First-principles data

- Tl3CrTi2S6 (C2/m): DFT-r2SCAN energy above the hull (EAH) 18 meV/atom, E_coh per atom 4.15 eV per atom, electronic density of states at the Fermi level N(EF) 0.41 per eV per atom, Sommerfeld constant without mass enhancement 11.5 mJ/(mol K²), ρ 6.19 g/cm3, formation energy per atom including spin-orbit coupling -1.055 eV per atom